DFT results

Calculations on a Si atom (in a molecule with no bond to the surface; bonded to 3 Cl and Si; one of 2 alike) of intact adsorbed Si2Cl6 on clean Ir(111) (surface coverage 0.98 nm⁻²) with RPBE ΔSCF on r2SCAN+rVV10 geometries (remark: not checked against measurements; at best metastable, as a reacted form is lower; a charge-transfer final state, so the main line may lie higher) yield a work-function-corrected Si 2p3/2 BE shift (adsorbate-free surface Φ added) relative to Si bonded to 3 Cl and Si in gas-phase Si2Cl6 of -1.09 eV.

Calculations on a Si atom (in C3H9Si; bonded to 3 C, and to 3 Ta of the surface) of reacted SiHMe3 (split into C3H9Si (on Ta) and H (on Ta)) on bare Ta(110) (coverage 0.81 per nm²) with RPBE ΔSCF on r2SCAN+rVV10 geometries (remark: not checked against measurements; other products may be lower) yield a core-level Si 2p3/2 binding-energy shift (relative to Si bonded to H and 3 C in gaseous SiHMe3, after adding the adsorbate-free surface's work function) of -1.41 eV.